Computed values

Q: What does rev-vdW-DF2 give for the band of the symmetric C-H stretch of CH3 bonded to Si (2 modes per cell) at the reacting site after the step O-H* + SiMe3(NC4H8) → O-SiMe2(NC4H8)* + CH4 on amorphous SiO2 with a surface OH density of 4.1 nm⁻² (1.5 nm² per periodic cell) (remark: one small patch, and a learned potential made the glass; the product may have lower forms)?
A: The mean internuclear distance r of the bonds taking part in the stretch is 1.102 angstrom.